Calculations on Sc₄P₂SbAsO₁₆ (No. 71) (uniaxial ε_[010] = +2.4%, ε⊥ = 0) with GGA-PBEsol yield a median energy of optical transitions of 8.124 eV, a total energy per atom referenced to zero strain of 5.465 meV atom⁻¹ and a uniaxial normal stress (compression negative) of 7.233 GPa.